DFT results

Task: estimate the DFT-PBEsol result for LiIn3Sb2Te2 in P-4m2.
Answer: bulk modulus 33 GPa